Calculated properties

Calculations on Ta12AlSi5C6 (P-62m) with PET-OMAD-S (machine-learned potential) yield an average volume per atom of 14 A^3/atom.

Calculations on LuInC3N6 (#146) with PBEsol yield an average volume per atom of 15 A^3/atom.

With rVV10, we obtain for SnSTe (#166) an average volume per atom of 28 A^3/atom.

Calculations on In2PAs (#6) with r2SCAN yield an average volume per atom of 27 A^3/atom.

With r2SCAN, we obtain for Pt3Se4 (#12) an average volume per atom of 20 A^3/atom.

With PBEsol, we obtain for LiCd2InSe4 (#121) (-3% biaxial strain in the (001) plane) an average volume per atom of 26 A^3/atom.

With LDA, we obtain for Rb2ScRuO6 (#225) an average volume per atom of 13 A^3/atom.

With LDA, we obtain for Ge2SeTe (#8) (-1.5% biaxial strain in the (001) plane) an average volume per atom of 23 A^3/atom.

Calculations on IrCo12Ga3 (P4/mmm) with PBEsol yield an average volume per atom of 11 A^3/atom.

Calculations on Zr3Co4Si4 (#71) (-1.6% biaxial strain in the (001) plane) with r2SCAN yield an average volume per atom of 14 A^3/atom.

Calculations on Cu2Ag7 (#162) (at 12 GPa) with r2SCAN+D4 yield an average volume per atom of 15 A^3/atom.

Calculations on Ti5CoSi2 (P-4m2) with PET-OMat-S (machine-learned potential) yield an average volume per atom of 15 A^3/atom.